DFT results

PBEsol on r2SCAN geometries gives interstitial Sb (Sb_i) diffusion in Ta4N5 (space group I4/m, No. 87) (remark: not checked against measurements; a lower, disordered structure isn't counted) a ΔE (true interstitial − most stable form, on a host atom's site) of 0.80 eV.

DFT (r2SCAN) gives Mo migration by the interstitial mechanism in VN (space group P-6m2) (remark: not checked against measurements) a ΔE (true interstitial − most stable form, on a host atom's site) of 1.60 eV.

RPBE on r2SCAN geometries gives interstitial Ga (Ga_i) diffusion in dinickel silicide (Ni2Si) (space group Pnma, No. 62) (axes b < a < c) (remark: not checked against measurements) a ΔE (true interstitial − most stable form, on a host atom's site) of 0.89 eV.

DFT (r2SCAN) predicts that interstitial Ta (Ta_i) diffusion in titanium(IV) carbide (TiC) (space group Fm-3m, No. 225) (remark: not checked against measurements) has a ΔE (true interstitial − most stable form, on a host atom's site) of 2.75 eV.

PBEsol on r2SCAN geometries gives interstitial Si (Si_i) diffusion in tantalum diboride (TaB2) (space group P6/mmm, No. 191) (remark: not checked against measurements) a ΔE (true interstitial − most stable form, on a host atom's site) of 3.07 eV.